Relaxed structures from a DFT study of interstitial Si near the interface of SiO2 on Si3N4

They can include metastable forms and reference structures, such as a clean host or a free molecule. Learned potentials proposed many of the starting structures, and made any amorphous part.

A periodic cell (H22N162O150Si195), relaxed in HSE06:
529
Lattice="11.3 11.3 0 -11.3 11.3 0 0.0291 0.0511 25.4063" pbc="T T T"
O -5.001 10.146 0.135
Si -4.426 8.629 0.246
O 6.321 10.139 0.19
O -2.265 5.894 0.348
N 1.794 6.511 0.34
Si 6.855 8.607 0.259
Si -8.095 9.739 0.302
O 10.458 10.568 0.344
N -0.548 7.904 0.397
Si 3.275 9.759 0.393
O -0.783 10.624 0.445
O -2.282 17.17 0.355
N 1.802 17.773 0.358
N -0.578 19.152 0.45
Si -1.652 2.257 0.731
Si -1.666 13.529 0.732
O 4.988 5.912 0.806
N -7.112 8.381 0.802
O 4.973 17.236 0.831
N 4.203 8.362 0.869
N 1.71 9.312 0.908
N 1.669 20.572 0.877
O -0.205 2.962 0.974
O -0.218 14.23 0.969
Si 1.156 2.023 1.093
N -7.526 11.15 1.088
Si 1.162 13.323 1.09
Si -5.18 16.091 1.097
Si 6.105 16.116 1.123
N 3.822 11.167 1.175
N -2.986 3.107 1.308
Si 3.477 3.84 1.329
Si -5.795 10.91 1.282
Si 5.549 10.909 1.347
N -3.001 14.384 1.305
Si -1.271 6.643 1.383
Si 3.479 15.133 1.351
Si -1.292 17.895 1.41
N -5.034 12.334 1.633
N 6.289 12.346 1.664
O 2.561 13.846 1.716
O -8.742 13.851 1.7
N -6.218 14.811 1.734
N 6.632 7.949 1.846
N -4.679 7.973 1.828
N 5.087 14.823 1.763
Si 10.614 11.124 1.896
N -2.037 12.181 1.905
N 9.274 12.184 1.867
N -0.087 5.537 1.997
Si 1.53 6.163 1.961
Si -0.669 11.154 1.991
N -0.092 16.801 2.01
Si 1.524 17.436 1.976
Si -3.533 12.896 2.106
Si 7.791 12.918 2.108
N 0.673 0.88 2.236
N 2.71 4.98 2.328
N 0.697 12.198 2.265
N -4.185 5.303 2.44
Si -6.274 8.421 2.367
Si 5.053 8.411 2.415
N 2.713 16.27 2.351
N -4.19 16.577 2.436
Si 1.333 9.216 2.601
Si 1.301 20.497 2.575
Si -5.79 13.456 2.73
Si -3.256 3.919 2.808
N -6.102 10.057 2.798
Si 5.532 13.469 2.756
Si -3.267 15.19 2.808
Si -3.897 6.945 2.949
N -2.141 7.132 2.877
N -0.286 9.776 2.92
N 5.245 10.046 2.859
Si -7.548 11.022 2.884
Si 3.801 11.023 2.949
N -2.148 18.397 2.896
H -1.027 20.345 2.933
N -0.32 21.069 2.864
H -0.993 9.054 2.994
Si -3.901 18.212 2.963
N 1.494 7.56 3.078
N 1.471 18.849 3.075
Si -0.314 4.64 3.448
N -4.238 13.853 3.424
N 7.088 13.878 3.431
H 3.627 6.881 3.483
N -8.923 10.189 3.512
N 2.412 10.194 3.548
Si -0.321 15.922 3.467
H 3.63 18.176 3.462
N -6.997 12.561 3.637
N 0.874 3.438 3.736
N -1.801 3.871 3.736
N -6.9 7.489 3.679
N 4.402 7.483 3.711
N 4.338 12.574 3.68
N -1.812 15.151 3.742
Si 0.699 1.708 3.839
Si 2.38 4.247 3.836
N 0.877 14.739 3.768
Si 0.725 13.013 3.861
Si 2.381 15.55 3.862
H -1.578 1.899 4.112
H -1.552 13.204 4.107
N -0.843 1.309 4.464
Si -1.64 6.737 4.518
N -0.827 12.596 4.456
Si -1.646 18.023 4.533
N -0.134 6.017 4.634
N -4.475 7.399 4.571
N 6.824 7.38 4.583
N -0.14 17.304 4.646
N 2.416 5.668 4.725
Si 1.354 6.928 4.717
N 2.418 16.982 4.733
Si 1.34 18.227 4.719
N -9.347 12.452 4.903
N 1.973 12.457 4.93
N 3.435 3.528 4.975
N 3.43 14.838 5.008
N -2.859 5.576 5.098
Si -6.059 7.214 5.146
Si -9.42 10.728 5.094
Si 1.9 10.731 5.12
Si -7.781 13.165 5.1
Si 3.535 13.176 5.128
N -2.865 16.863 5.11
Si 5.246 7.202 5.17
H -3.892 13.77 5.192
H 7.416 13.788 5.199
Si -2.269 4.042 5.449
Si -2.279 15.327 5.454
N 0.328 10.432 5.674
N 0.313 21.73 5.67
N -2.035 7.797 5.828
Si -1.022 11.619 5.78
Si 10.27 11.624 5.784
N -2.04 19.088 5.84
Si 3.314 4.985 5.947
Si -3.513 6.867 5.908
Si -3.515 18.154 5.922
N 4.871 5.663 6.021
N -3.248 14.018 5.952
N 8.062 14.035 5.958
Si 3.31 16.306 5.962
N 4.873 16.974 6.008
N 1.871 7.701 6.202
N -8.243 10.154 6.234
N 1.843 19.014 6.2
N 3.075 10.15 6.258
N -2.387 10.694 6.262
N 8.907 10.694 6.271
H -0.452 5.021 6.36
H -5.766 10.674 6.43
H 5.558 10.672 6.424
H -0.456 16.305 6.353
N -6.248 8.281 6.537
N -1.125 4.32 6.643
N 5.069 8.277 6.555
N -1.131 15.608 6.642
N -7.134 12.843 6.681
N 4.189 12.84 6.695
Si -7.957 8.533 6.779
Si 3.362 8.527 6.796
Si -2.01 9.098 6.878
Si -2.016 20.396 6.883
Si -7.039 11.141 6.97
Si 4.29 11.137 6.976
N -0.583 0.857 7.325
N -0.582 12.16 7.318
N 2.29 5.163 7.358
N -4.298 6.567 7.381
Si 0.349 10.654 7.376
N 2.274 16.489 7.364
Si -5.506 16.573 7.432
Si 5.797 16.582 7.419
N -4.297 17.857 7.396
Si 0.344 21.95 7.376
Si -3.842 13.794 7.539
Si 7.467 13.802 7.545
N -5.244 14.847 7.646
N 6.063 14.856 7.648
Si 1.845 6.787 7.722
N -3.616 9.17 7.717
N 7.689 9.169 7.735
Si -3.334 10.903 7.732
Si 7.973 10.904 7.748
Si 1.815 18.11 7.728
Si -4.983 8.145 7.828
Si 6.327 8.139 7.849
N -0.542 9.292 7.928
N -4.518 12.179 7.903
N 6.793 12.184 7.918
N -0.555 20.595 7.937
N -9.68 11.517 8.139
N 1.627 11.525 8.13
Si -6.631 13.854 8.084
Si 4.676 13.864 8.085
Si -1.048 3.798 8.227
Si -1.058 15.102 8.23
N 0.583 3.161 8.256
N 3.174 7.685 8.317
N 0.575 14.469 8.255
N 3.15 19.01 8.308
Si 0.523 1.501 8.413
Si 0.527 12.808 8.4
N -2.375 2.724 8.497
N -2.382 14.023 8.487
Si 1.955 4.064 8.616
Si 1.943 15.378 8.611
N -7.104 10.858 8.697
N 4.217 10.854 8.7
N 4.9 16.856 8.829
N 4.91 5.541 8.851
N 0.591 6.951 8.905
N -8.042 14.387 8.878
N 3.253 14.401 8.858
N 0.567 18.265 8.924
N -2.434 11.169 9.169
N 8.874 11.172 9.185
Si -5.653 11.685 9.221
Si 5.658 11.69 9.234
Si 0.264 8.609 9.255
Si 0.22 19.916 9.286
Si 4.3 7.013 9.434
N -5.697 8.158 9.434
Si -8.724 10.978 9.431
Si 2.592 10.981 9.415
Si 4.284 18.328 9.41
N 5.618 8.148 9.458
N -1.079 4.864 9.564
Si -1.9 12.766 9.556
Si 9.402 12.771 9.575
N -1.103 16.174 9.566
H -6.02 16.283 9.61
H 5.267 16.303 9.594
N -6.215 13.17 9.707
N 5.078 13.175 9.703
N 1.709 9.552 9.836
N 1.668 20.86 9.855
N -0.22 1.287 9.975
N -0.224 12.579 9.951
N 1.704 4.834 10.145
H -1.931 4.856 10.103
H -1.948 16.137 10.115
N 1.677 16.142 10.137
Si 0.247 5.745 10.167
Si 0.221 17.054 10.179
N -4.845 10.663 10.272
N 6.463 10.662 10.289
Si -7.751 13.598 10.412
Si 3.534 13.602 10.387
N 2.391 12.299 10.647
Si -3.264 11.2 10.654
Si 8.046 11.195 10.671
N -8.907 12.298 10.667
H -2.471 7.046 10.834
N -0.382 8.705 10.828
Si 5.865 9.149 10.828
Si -5.452 9.155 10.805
N -2.875 12.897 10.947
N -0.426 19.998 10.873
N 3.852 6.487 11.021
N 8.433 12.893 10.968
N 3.825 17.806 10.991
H -2.529 18.353 11.021
Si 2.909 5.022 11.343
Si 0.634 12.172 11.349
Si 2.893 16.333 11.317
Si 0.634 0.877 11.379
Si 1.172 9.227 11.431
Si 1.138 20.529 11.447
Si -1.342 7.549 11.631
N -7.669 14.768 11.717
N 3.599 14.771 11.677
Si -1.354 18.85 11.748
N -0.148 6.272 11.787
N -0.158 17.567 11.814
O -4.265 8.769 11.87
O 7.047 8.761 11.906
N -6.847 9.18 11.873
N 4.465 9.172 11.889
N 0.928 10.689 12.246
N -2.611 10.792 12.211
N 8.694 10.782 12.231
Si 3.755 7.639 12.293
Si -7.577 7.654 12.266
N -10.378 10.687 12.269
N 2.029 8.027 12.373
N 2.006 19.335 12.375
Si -2.239 12.502 12.462
Si 9.061 12.496 12.487
N -0.53 1.611 12.614
N -0.531 12.918 12.566
O 2.206 16.738 12.742
O 2.196 5.427 12.761
O 5.534 16.027 12.791
Si 1.123 6.637 12.896
O -5.736 16.015 12.926
Si 1.126 17.932 12.905
Si -3.872 9.951 12.958
Si 7.426 9.956 12.985
N -5.226 11.067 13.004
N 6.07 11.072 13.013
N -1.79 8.206 13.121
Si 4.477 14.834 13.195
H -1.239 9.024 13.348
Si -6.692 10.232 13.285
Si 4.6 10.238 13.289
Si -6.818 14.819 13.267
N -1.71 19.469 13.305
O -8.041 11.105 13.494
O 3.254 11.115 13.49
H -1.144 20.285 13.508
O -3.291 12.971 13.633
O 7.996 12.977 13.642
O -5.936 13.528 13.623
O 5.358 13.55 13.571
O -3.926 6.704 13.655
N -6.7 7.048 13.687
N 4.662 7.05 13.714
Si -5.365 5.942 13.769
Si -9.6 10.739 13.78
Si 1.686 10.774 13.766
Si -4.807 12.443 13.938
Si 6.473 12.463 13.928
Si -5.303 17.249 13.881
O -3.861 18.048 13.863
Si 0.099 13.242 14.097
Si 0.071 1.857 14.177
O 1.108 14.494 14.176
O 1.057 3.119 14.349
Si -2.969 7.872 14.292
O 0.786 6.918 14.47
O 3.559 15.095 14.545
O 0.817 18.194 14.485
Si -2.917 19.245 14.496
O 3.529 3.711 14.617
N -3.751 9.386 14.59
O 1.461 9.457 14.641
N 7.553 9.451 14.627
O -10.334 11.883 14.608
O 0.962 11.951 14.566
O 1.496 20.73 14.673
N -6.453 9.524 14.862
N 4.842 9.538 14.868
O -1.125 1.963 15.241
Si -6.795 7.894 15.19
Si 4.519 7.907 15.205
O -1.079 13.484 15.153
O 6.125 16.421 15.162
O -5.11 16.443 15.283
Si 1.518 8.043 15.402
O -4.876 11.792 15.437
O 6.372 11.844 15.441
Si 2.199 14.722 15.365
Si 1.522 19.317 15.438
Si 2.214 3.268 15.49
O -2.163 7.471 15.593
Si -5.011 10.155 15.595
Si 6.269 10.203 15.598
O 3.034 7.617 15.729
O 3.043 18.921 15.796
O -2.241 19.067 15.949
O -5.667 7.339 16.245
O 2.356 13.331 16.214
O 5.597 7.358 16.315
O -8.863 13.137 16.276
O 1.555 15.828 16.408
O 1.564 4.313 16.606
Si -5.009 5.875 16.57
Si -4.991 17.228 16.684
Si -1.069 1.865 16.846
O -0.759 5.716 16.781
Si -1.077 13.376 16.756
O -0.808 17.137 16.802
Si -2.055 6.653 16.946
O 0.907 8.273 16.872
O 0.822 19.51 16.872
O -3.487 5.91 17.108
O -2.588 13.059 17.147
O -5.143 9.947 17.209
O 6.134 9.964 17.202
O 1.957 10.714 17.232
O 0.032 12.316 17.235
Si -2.039 18.087 17.213
O 0.13 0.91 17.323
Si 1.644 12.311 17.287
O 8.786 12.688 17.318
O -3.501 17.369 17.308
Si 0.174 4.588 17.445
Si -9.565 12.133 17.391
Si 0.242 16.056 17.374
O -0.756 3.287 17.499
O -9.305 10.51 17.486
O -0.636 14.726 17.473
O 5.454 16.341 17.627
O -5.824 16.334 17.697
Si 1.357 9.399 17.974
O -1.896 7.685 18.148
Si 1.215 20.505 18.103
O -6.561 13.996 18.425
O 4.664 14.059 18.375
Si -5.323 10.717 18.635
Si 5.784 10.718 18.598
O -4.361 11.977 18.644
Si 7.932 13.023 18.637
Si -3.292 13.138 18.586
O 7.253 14.489 18.551
O -1.678 18.777 18.642
O -0.061 9.654 18.738
O 4.339 11.427 18.742
O 2.237 12.877 18.686
Si 5.791 15.177 18.681
O -0.213 20.942 18.744
O 6.79 11.936 18.773
O -8.952 12.746 18.754
O -4.035 14.564 18.807
Si -5.533 15.196 18.79
O 0.602 16.443 18.889
O 0.36 5.011 18.997
O 2.538 8.852 18.972
O -6.773 11.379 18.979
Si 3.796 12.909 19.112
Si -7.41 12.861 19.21
O 2.093 19.663 19.196
Si -1.118 8.507 19.29
Si -1.348 20.095 19.54
O -2.151 12.774 19.665
O 8.524 9.513 19.759
O -4.899 9.708 19.829
O 5.972 9.705 19.856
O 8.897 12.814 19.904
O -2.307 9.255 20.11
O 5.755 15.953 20.091
O -5.765 16.006 20.157
O 3.854 17.869 20.212
O 3.757 6.811 20.303
Si 2.631 8.004 20.381
Si 0.749 16.268 20.49
Si 2.516 18.757 20.489
Si 0.263 4.624 20.575
Si 0.388 7.523 20.721
O 3.882 13.357 20.659
O -7.465 13.462 20.707
O 1.844 15.098 20.7
O 1.55 3.675 20.783
Si 7.287 9.691 20.806
Si -3.658 9.695 20.879
O 1.337 17.721 20.947
O -0.736 19.953 21.048
O -1.102 3.928 21.131
Si 4.66 5.695 21.087
Si 4.863 16.898 21.05
Si -2.179 12.257 21.199
O -0.629 15.833 21.284
O 0.275 6.036 21.378
O -3.416 11.217 21.44
Si 8.811 12.111 21.355
Si 2.943 3.251 21.493
O 7.524 11.135 21.523
Si 3.131 14.52 21.489
O 10.136 11.225 21.594
O -0.847 11.424 21.571
O -0.003 8.808 21.652
O 3.008 8.951 21.689
O 2.88 19.753 21.724
O 3.694 4.642 21.852
O 7.197 8.547 21.936
O 4.028 15.803 21.908
O -5.487 6.495 21.978
O -2.279 13.669 21.994
O 5.677 6.435 22.075
O -3.992 8.663 22.076
Si -0.504 21.16 22.135
O 1.069 21.509 22.342
Si -0.223 10.205 22.414
O 8.755 13.35 22.386
Si -1.24 14.835 22.453
Si -1.483 3.255 22.573
O 1.277 10.678 22.825
O -8.723 13.78 22.839
O 2.671 13.771 22.819
Si 6.741 7.317 22.896
Si -4.478 7.353 22.896
O 0.001 13.988 23.024
Si 2.169 20.496 22.961
O -0.103 2.625 23.099
Si 2.339 9.476 23.067
O -3.209 6.423 23.294
O -3.264 17.723 23.285
O -1.179 20.688 23.517
O -1.195 9.744 23.611
Si 1.332 2.925 23.736
O -2.092 4.204 23.728
Si 1.426 14.243 23.699
O -1.99 15.591 23.677
O 1.379 4.596 23.837
O 1.458 8.304 23.812
O 1.468 15.921 23.759
O 1.278 19.428 23.801
O 3.659 6.534 24.029
O 3.689 17.832 24.02
O -8.113 9.844 24.056
O 3.429 9.923 24.172
N -5.174 7.759 24.41
N 6.084 7.777 24.412
Si -2.98 16.618 24.444
Si -2.995 5.318 24.468
Si 2.511 5.496 24.597
Si 2.549 16.801 24.6
H -1.759 13.078 24.772
H 9.566 13.079 24.787
O 1.49 1.856 24.945
O 1.527 13.206 24.938
O -4.388 16.033 25.04
O -4.412 4.769 25.066
Si -6.593 7.164 25.149
Si -1.357 20.537 25.109
O 3.345 4.235 25.188
Si 4.679 7.162 25.165
Si -1.338 9.343 25.161
O 3.356 15.532 25.208
Si 1.124 8.057 25.374
O 8.429 8.836 25.361
O -2.844 8.891 25.4
Si 1.074 19.285 25.392
